Task: estimate the binary-encounter-Bethe (BEB) theory on G0W0 levels//ωB97X-D3(BJ) result for gaseous InCl2(OSiH3) (name: dichloro(siloxo)indium) (remark: this method missed its lab check).
Answer: peak total electron-impact ionization cross section 16.0 Å²